ωB97M-V/SMD//B3LYP-D4 with no outer waters gives the [Hf(C3H2O4)(OH)4]²⁻ dianion in the aqueous phase (octahedral, singlet, ligand bound by 2 carboxyl O; ligand, in any protonation state: malonate) an intrinsic atomic orbital charge on Hf of 1.65 e, an intrinsic atomic orbital charge on the malonate ligand of -1.46 e, a mean intrinsic atomic orbital charge per hydroxide ligand of -0.55 e and an intrinsic atomic orbital charge on the most positive H of 0.388 e.

ωB97M-V/SMD//B3LYP-D4 with no outer waters gives Hf(SO4)(H2O)7²⁺ (aq) (square antiprismatic, singlet, ligand bound by 1 sulfuryl O; ligand, in any protonation state: sulfate) an intrinsic atomic orbital charge on Hf of 1.84 e, an intrinsic atomic orbital charge on the SO4 ligand of -1.37 e, a mean intrinsic atomic orbital charge per water ligand of 0.22 e and an intrinsic atomic orbital charge on the most positive H of 0.453 e.

ωB97M-V/SMD//B3LYP-D4 with no outer waters gives Hf(C2H3O2)(OH)(H2O)4²⁺ (aq) (pentagonal bipyramidal, singlet, ligand bound by 2 carboxyl O; ligand, in any protonation state: acetate) an intrinsic atomic orbital charge on Hf of 1.80 e, an intrinsic atomic orbital charge on the acetate ligand of -0.44 e, a mean intrinsic atomic orbital charge per water ligand of 0.24 e, an intrinsic atomic orbital charge on the hydroxide ligand of -0.31 e and an intrinsic atomic orbital charge on the most positive H of 0.454 e.

ωB97M-V/SMD//B3LYP-D4 with no outer waters gives the [HfF2(OH)4]²⁻ dianion in the aqueous phase (octahedral, singlet) an intrinsic atomic orbital charge on Hf of 1.69 e, a mean intrinsic atomic orbital charge per F ligand of -0.66 e, a mean intrinsic atomic orbital charge per hydroxide ligand of -0.59 e and an intrinsic atomic orbital charge on the most positive H of 0.378 e.

ωB97M-V/SMD//B3LYP-D4 with no outer waters predicts that aqueous [Hf(C3H2O4)(OH)2(H2O)3] (distorted pentagonal bipyramidal, singlet, ligand bound by 2 carboxyl O; ligand, in any protonation state: malonate) has an intrinsic atomic orbital charge on Hf of 1.73 e, an intrinsic atomic orbital charge on the malonate ligand of -1.32 e, a mean intrinsic atomic orbital charge per water ligand of 0.19 e, a mean intrinsic atomic orbital charge per hydroxide ligand of -0.48 e and an intrinsic atomic orbital charge on the most positive H of 0.443 e.

ωB97M-V/SMD//B3LYP-D4 with no outer waters gives [HfF(H2O)7]³⁺(aq) (dodecahedral, singlet) an intrinsic atomic orbital charge on Hf of 1.88 e, an intrinsic atomic orbital charge on the F ligand of -0.54 e, a mean intrinsic atomic orbital charge per water ligand of 0.24 e and an intrinsic atomic orbital charge on the most positive H of 0.455 e.

ωB97M-V/SMD//B3LYP-D4 with no outer waters gives [Hf(C2H5O7P2)(OH)(H2O)3] in water (pentagonal bipyramidal, singlet, ligand bound by 3 phosphoryl O, protonated at alcohol O and phosphoryl O; ligand, in any protonation state: 1-hydroxyethane-1,1-diphosphonate) an intrinsic atomic orbital charge on Hf of 1.70 e, an intrinsic atomic orbital charge on the 1-hydroxyethane-1,1-diphosphonate ligand of -1.94 e, an intrinsic atomic orbital charge on the hydroxide ligand of -0.36 e, a mean intrinsic atomic orbital charge per water ligand of 0.20 e and an intrinsic atomic orbital charge on the most positive H of 0.448 e.

ωB97M-V/SMD//B3LYP-D4 with no outer waters gives [Hf(C2F3O2)(OH)3(H2O)2] in water (distorted octahedral, singlet, ligand bound by 1 carboxyl O; ligand, in any protonation state: trifluoroacetate) an intrinsic atomic orbital charge on Hf of 1.73 e, an intrinsic atomic orbital charge on the trifluoroacetate ligand of -0.66 e, a mean intrinsic atomic orbital charge per water ligand of 0.16 e, a mean intrinsic atomic orbital charge per hydroxide ligand of -0.46 e and an intrinsic atomic orbital charge on the most positive H of 0.441 e.

ωB97M-V/SMD//B3LYP-D4 with no outer waters gives the [HfCl(OH)4(H2O)]⁻ anion in water (octahedral, singlet) an intrinsic atomic orbital charge on Hf of 1.59 e, an intrinsic atomic orbital charge on the Cl ligand of -0.66 e, a mean intrinsic atomic orbital charge per hydroxide ligand of -0.53 e, an intrinsic atomic orbital charge on the water ligand of 0.16 e and an intrinsic atomic orbital charge on the most positive H of 0.433 e.

ωB97M-V/SMD//B3LYP-D4 with no outer waters gives HfF(OH)(H2O)5²⁺ (aq) (distorted pentagonal bipyramidal, singlet) an intrinsic atomic orbital charge on Hf of 1.84 e, an intrinsic atomic orbital charge on the F ligand of -0.56 e, an intrinsic atomic orbital charge on the hydroxide ligand of -0.40 e, a mean intrinsic atomic orbital charge per water ligand of 0.22 e and an intrinsic atomic orbital charge on the most positive H of 0.451 e.

ωB97M-V/SMD//B3LYP-D4 with no outer waters gives [HfF(OH)3(H2O)2] in water (distorted octahedral, singlet) an intrinsic atomic orbital charge on Hf of 1.74 e, an intrinsic atomic orbital charge on the F ligand of -0.62 e, a mean intrinsic atomic orbital charge per water ligand of 0.17 e, a mean intrinsic atomic orbital charge per hydroxide ligand of -0.49 e and an intrinsic atomic orbital charge on the most positive H of 0.437 e.

ωB97M-V/SMD//B3LYP-D4 with no outer waters predicts that [HfBr(OH)3(H2O)2] in water (distorted octahedral, singlet) has an intrinsic atomic orbital charge on Hf of 1.60 e, an intrinsic atomic orbital charge on the Br ligand of -0.59 e, a mean intrinsic atomic orbital charge per hydroxide ligand of -0.45 e, a mean intrinsic atomic orbital charge per water ligand of 0.18 e and an intrinsic atomic orbital charge on the most positive H of 0.442 e.